First-principles data

According to PBE, orthorhombic LaSO(110) in Cmce, #64 (8.1 Å thick) has a surface formation energy of 0.82 J/m2. According to PBEsol, Te substituting for Cl in Mg2AsCl in P3m1 (under -1.2% of biaxial strain in the (0001) plane (on the ordered crystal's own axes), 1 in 9) has a cell parameter a of 3.984 Å, a c of 6.674 Å, a mean dopant–nearest-neighbour distance of 2.673 Å and a relative change in volume per atom of 2.070 %.